Formula & Symmetry & System & Theory & Result \\
\hline
AgKO2 & C2/m & - & MGGAC & theoretical smallest valence-to-conduction band gap at the same k-point 1.876 eV \\
YSiO & R-3m & - & PBE0-1/3 & theoretical band gap 2.26 eV \\
Tl-2212 (Tl2Cu2CaBa2O8) & - & external pressure of 16 GPa & SG4 & theoretical band gap 0.00 eV \\
Ca3AsClBr2 & P4/mmm & - & SCAN & harmonic mean of the directional hole effective masses 0.419 m_0 \\